Simulation summary

weberite-type Na2Te2O7 by r2SCAN meta-GGA -> mean vibrational wavenumber of the Na sublattice 167 cm⁻¹, mean vibrational wavenumber of the Te sublattice 254 cm⁻¹, mean vibrational wavenumber of the O sublattice 449 cm⁻¹
LaAlSi2 [P-3m1] by r2SCAN meta-GGA -> mean vibrational wavenumber of the La sublattice 109 cm⁻¹, mean vibrational wavenumber of the Al sublattice 253 cm⁻¹, mean vibrational wavenumber of the Si sublattice 264 cm⁻¹
LiCaGaN2 [P21/c] by r2SCAN meta-GGA -> mean vibrational wavenumber of the Li sublattice 445 cm⁻¹, mean vibrational wavenumber of the Ca sublattice 228 cm⁻¹, mean vibrational wavenumber of the Ga sublattice 227 cm⁻¹, mean vibrational wavenumber of the N sublattice 462 cm⁻¹
AgFeCr4Se8 [F-43m] by r2SCAN meta-GGA -> mean vibrational wavenumber of the Ag sublattice 101 cm⁻¹, mean vibrational wavenumber of the Fe sublattice 184 cm⁻¹, mean vibrational wavenumber of the Cr sublattice 213 cm⁻¹, mean vibrational wavenumber of the Se sublattice 155 cm⁻¹
ordered Zr0.125Ti0.875N [Fm-3m] by r2SCAN meta-GGA -> mean vibrational wavenumber of the Zr sublattice 227 cm⁻¹, mean vibrational wavenumber of the Ti sublattice 241 cm⁻¹, mean vibrational wavenumber of the N sublattice 521 cm⁻¹
Na2Se2O7 [P-1] by r2SCAN meta-GGA -> mean vibrational wavenumber of the Na sublattice 172 cm⁻¹, mean vibrational wavenumber of the Se sublattice 321 cm⁻¹, mean vibrational wavenumber of the O sublattice 440 cm⁻¹
Rb2TiP2 [Ibam] by r2SCAN+rVV10 -> mean vibrational wavenumber of the Rb sublattice 70 cm⁻¹, mean vibrational wavenumber of the Ti sublattice 252 cm⁻¹, mean vibrational wavenumber of the P sublattice 223 cm⁻¹
chalcopyrite AgGaSe2 [I-42d] by r2SCAN meta-GGA -> mean vibrational wavenumber of the Ag sublattice 72 cm⁻¹, mean vibrational wavenumber of the Ga sublattice 172 cm⁻¹, mean vibrational wavenumber of the Se sublattice 153 cm⁻¹
Ca3HfZr2N6 [C2/m] by r2SCAN meta-GGA -> mean vibrational wavenumber of the Ca sublattice 248 cm⁻¹, mean vibrational wavenumber of the Hf sublattice 140 cm⁻¹, mean vibrational wavenumber of the Zr sublattice 201 cm⁻¹, mean vibrational wavenumber of the N sublattice 454 cm⁻¹
Ba3NiON2 [P4/mmm] by r2SCAN meta-GGA -> mean vibrational wavenumber of the Ba sublattice 92 cm⁻¹, mean vibrational wavenumber of the Ni sublattice 208 cm⁻¹, mean vibrational wavenumber of the O sublattice 209 cm⁻¹, mean vibrational wavenumber of the N sublattice 376 cm⁻¹
WO2F2 [Cmcm] by r2SCAN+rVV10 -> mean vibrational wavenumber of the W sublattice 206 cm⁻¹, mean vibrational wavenumber of the O sublattice 496 cm⁻¹, mean vibrational wavenumber of the F sublattice 352 cm⁻¹
RbSb(SO4)F2 [Pna21] by r2SCAN meta-GGA -> mean vibrational wavenumber of the Rb sublattice 71 cm⁻¹, mean vibrational wavenumber of the Sb sublattice 150 cm⁻¹, mean vibrational wavenumber of the S sublattice 669 cm⁻¹, mean vibrational wavenumber of the O sublattice 476 cm⁻¹, mean vibrational wavenumber of the F sublattice 287 cm⁻¹
Ag2MgMnO4 [P2/m] by r2SCAN+U -> mean vibrational wavenumber of the Ag sublattice 126 cm⁻¹, mean vibrational wavenumber of the Mg sublattice 351 cm⁻¹, mean vibrational wavenumber of the Mn sublattice 330 cm⁻¹, mean vibrational wavenumber of the O sublattice 468 cm⁻¹
C10H12O14Y2 [P-1] by r2SCAN+rVV10 -> mean vibrational wavenumber of the Y sublattice 184 cm⁻¹, mean vibrational wavenumber of the H sublattice 1669 cm⁻¹, mean vibrational wavenumber of the C sublattice 922 cm⁻¹, mean vibrational wavenumber of the O sublattice 487 cm⁻¹
Ga2TaSbO8 [Cmmm] by r2SCAN meta-GGA -> mean vibrational wavenumber of the Ga sublattice 225 cm⁻¹, mean vibrational wavenumber of the Ta sublattice 168 cm⁻¹, mean vibrational wavenumber of the Sb sublattice 239 cm⁻¹, mean vibrational wavenumber of the O sublattice 477 cm⁻¹
Ba2YWO6 [C2/m] by r2SCAN+U -> mean vibrational wavenumber of the Ba sublattice 94 cm⁻¹, mean vibrational wavenumber of the Y sublattice 210 cm⁻¹, mean vibrational wavenumber of the W sublattice 187 cm⁻¹, mean vibrational wavenumber of the O sublattice 366 cm⁻¹